Simulation summary

compound	symmetry	system	method	remark	²⁴Mg → ²⁶Mg isotope shift of the harmonic frequency (defect Mg atom substituted) [cm-1]
wurtzite GaN	No. 186	Mg–Ge defect pair (Mg_Ga–Ge_Ga), charge 0, C1 symmetry, local vibrational mode: the 2nd highest of 4, in a phonon gap	DFT-r2SCAN	its lab check passed, but had no case like this	-5.9